Calculated properties

compound & symmetry & system & method & remark & surface formation energy [J/m^2] \\
\hline
NiCoFe2 (100) surface & No. 139 & d_slab = 5.5 Å & GGA-PBE & - & 2.38 \\
AlGaSb2 (11-20) surface & No. 160 & d_slab = 8.7 Å & PET-OMAD-S+D3(BJ) (machine-learned potential) & - & 0.81 \\
Ag2Na2OTe & Cmm2 & (100) surface, 16.3 Å film & GGA-PBE & - & 0.20 \\
Al3In2P5 (100) surface & No. 44 & d_slab = 8.0 Å & GGA-PBEsol & - & 0.84 \\
Ta2AsP (100) surface & No. 44 & d_slab = 5.0 Å & GGA-PBE & doubtful: it includes the strain energy of another functional's geometry & 2.45 \\
Ag2CuSn & Pm & (010) surface, 11.5 Å film & GGA-PBEsol & - & 0.84 \\
NbCrC2 (11-20) surface & No. 187 & d_slab = 5.8 Å & PET-MAD-S 1.6 (machine-learned potential) & - & 2.90 \\
CdMg2O3 (010) surface & No. 71 & d_slab = 6.7 Å & MACE-MPA-0 (machine-learned potential) & - & 0.58 \\